Calculated properties

Task: estimate the RPBE on r²SCAN geometries result for Zn on Ti's site in amorphous Ti42C17N41 (mean over sites) (remark: not checked against measurements; a learned potential made the glass; some hops end in hardly any well; other atoms move most in some hops; sites were chosen for an easy hop of the host's atom).
Answer: migration barrier into a neighboring Ti vacancy 0.36 eV